Calculated properties

Within PBEsol, monoclinic Ba₂SrTi₃O₉ (Cm, no. 8) ((001) in-plane biaxial strain of +1.5%) is found to have a total energy per atom referenced to zero strain of 2.460 meV atom⁻¹ and an average in-plane stress (σxx + σyy)/2 (tensile > 0) of 2.527 GPa.
As measured, WO3 (phase not stated) has a band gap of 2.8 eV (orthorhombic). α-WO₃ (P4/ncc, no. 130) was studied in HSE06@PBE, where its theoretical band gap Eg equals 2.4 eV.